Calculated properties

Ti5Pt4NiGe5 [Cm], neutral Ti vacancy (site 3 of 5), 45-atom cell by r²SCAN+rVV10 → net spin moment of the cell 2 μB, largest spin moment on one atom 0.143 μB